Calculated properties

According to r2SCAN meta-GGA, La6RuPt3 in P21/c, no. 14 has a states at the Fermi level per eV per atom of its element (La 5d) of 0.69, a states at the Fermi level per eV per atom of its element (La 4f) of 0.063, a states at the Fermi level per eV per atom of its element (Ru 4d) of 0.18 and a states at the Fermi level per eV per atom of its element (Pt 5d) of 0.081.
At the r²SCAN+rVV10 level, Na2TlScBr6 in R3, no. 146 shows a distance to the next valence band of 0.55 eV.
According to r²SCAN+rVV10, PdB2S4O16 in P-1, no. 2 has a mean Bader charge (Pd) of 1.12 e, a mean Bader charge (B) of 2.46 e, a mean Bader charge (S) of 4.05 e and a mean Bader charge (O) of -1.39 e.
At the r2SCAN meta-GGA level, PdPtAu in P3m1, no. 156 shows an interband ε2 (3 eV) of 9.6 and an interband ε2 (5 eV) of 4.7.
At the r2SCAN meta-GGA level, Ni3Cu in R-3m, no. 166 shows a magnetic moment of 0.4 μB per atom.
According to r2SCAN meta-GGA, KNaF2 in R-3m has a r2SCAN gap without the coupling of 6.98 eV.
According to r2SCAN meta-GGA, Na4OI2 in I4/mmm, no. 139 has an elastic constant (C11) of 47.9 GPa, an elastic constant (C12) of 14.3 GPa, an elastic constant (C13) of 12.5 GPa, an elastic constant (C33) of 39.2 GPa, an elastic constant (C44) of 11.3 GPa and an elastic constant (C66) of 19.1 GPa.
According to r2SCAN meta-GGA, AgMgSe2 in P4/mmm has a wavelength (dip in reflectance) of 460 nm and a reflectance (dip in reflectance) of 5 %.
According to r2SCAN meta-GGA, the 119Sn Mössbauer spectrum of Hf5NiSn3 in P63/mcm, no. 193 has an isomer shift against CaSnO3 or SnO2 (Sn) of 1.63 mm/s, a quadrupole splitting (Sn) of -0.86 mm/s, a field gradient Vzz (Sn) of 9.47 ×10²¹ V/m² and a field gradient's asymmetry (Sn) of 0.79.
According to r2SCAN meta-GGA, Zr2Mn4P3 in P-62m has a mean Bader basin volume (Zr) of 13.3 Å³, a mean Bader basin volume (Mn) of 11.5 Å³ and a mean Bader basin volume (P) of 17.6 Å³.
At the r2SCAN meta-GGA level, BaNiZn2Ga in P4/mmm, no. 123 shows an interband ε2 (3 eV) of 13 and an interband ε2 (5 eV) of 6.3.
At the r2SCAN meta-GGA level, SrPdSn6 in Amm2 shows a states at Fermi level with spin-orbit coupling of 0.43 per eV per atom.
At the r2SCAN meta-GGA level, LaSc4 in I4/m, no. 87 shows a resistivity times mean free path along worst axis of 19.8 ×10⁻¹⁶ Ω m².
At the r2SCAN meta-GGA level, In2GaAlS6 in C2/c, no. 15 shows a distance to the next valence band of 0.00 eV.
At the r2SCAN meta-GGA level, CaY4Si3O13 in P63 shows an electrons per atom (filled shells, Y 4d) of 1.1, a band centre from the valence band top (filled shells, Y 4d) of -2.88 eV, an electrons per atom (filled shells, Si 3p) of 0.9, a band centre from the valence band top (filled shells, Si 3p) of -4.25 eV, an electrons per atom (filled shells, O 2p) of 5.1 and a band centre from the valence band top (filled shells, O 2p) of -2.52 eV.
At the r²SCAN+U level, LaY3Mo4O14 in P-1, no. 2 shows an electrons per atom (filled shells, La 5d) of 1.1, a band centre from the valence band top (filled shells, La 5d) of -4.70 eV, an electrons per atom (filled shells, La 4f) of 0.2, a band centre from the valence band top (filled shells, La 4f) of -3.50 eV, an electrons per atom (filled shells, Y 4d) of 1.1 and a band centre from the valence band top (filled shells, Y 4d) of -4.47 eV.
According to r²SCAN shifted to the HSE06 gap, SrNbO2N in I4/mcm has a calculated onset above band gap of 0.24 eV, an onset of direct absorption at 10 per μm of 2.24 eV and an efficiency of an ideal solar cell 0.5 μm thick by direct absorption of 24.2 %.
At the r2SCAN meta-GGA level, Ba3AgGa2 in Cmmm, no. 65 shows a permittivity at 633 nm (ε1) of -7.6 and a permittivity at 633 nm (ε2) of 11.
According to r2SCAN meta-GGA, Ca3Nd2UN6 in C2/m, no. 12 (remark: 4f levels left out) has a calculated least direct gap of 1.58 eV, a calculated band gap with spin-orbit coupling of 1.40 eV and a calculated least direct gap with spin-orbit coupling of 1.52 eV.
According to r2SCAN meta-GGA, Y2ScZnC in P4/mmm, no. 123 has a field gradient Vzz (Y) of -20.5 ×10²¹ V/m², a field gradient's asymmetry (Y) of 0.07, a field gradient Vzz (Sc) of -14.6 ×10²¹ V/m², a field gradient's asymmetry (Sc) of 0.00, a quadrupole coupling size (Sc) of 77.6 MHz and a highest NQR line (Sc) of 16.6 MHz.
At the r2SCAN meta-GGA level, Sr2Ag2AsP in P-6m2, no. 187 shows a calculated least direct gap of 0.32 eV.
According to r2SCAN meta-GGA, BaHgSn in P63/mmc, no. 194 has a formation energy of -0.7 eV per atom.
According to r2SCAN meta-GGA, ZrTi2Ir3 in P4/mmm has an interband ε2 (3 eV) of 22 and an interband ε2 (5 eV) of 15.
At the r2SCAN meta-GGA level, Nd5Ir2 in C2/c shows a mean Bader basin volume (Nd) of 26.2 Å³ and a mean Bader basin volume (Ir) of 35.7 Å³.